Crystal	Space group	Functional	Energy of mixing from NbWS3Te and NbWS3Se in the Pmm2 structure [meV/atom]
ordered NbWS3Te0.5Se0.5	No. 6	PBE+D3(BJ)	1.557